Calculations on wurtzite ZnO with indium substituted on 12.5% of cation sites and a compensating cation-vacancy concentration of 6.25% of cation sites (no applied stress, one SQS realization with cell contents Zn39In6O48) with DFT-r2SCAN (remark: not checked against measurements) yield an a of 3.295 angstrom and a cell parameter c of 5.154 angstrom. With CCSD(T)//PBE0-D3(BJ), we obtain for the gas-phase reaction B(tBu)Cl2 → BHCl2 + Me2C=CH2 (remark: not checked against measurements) an enthalpy of reaction at 298 K of 116.9 kJ mol⁻¹.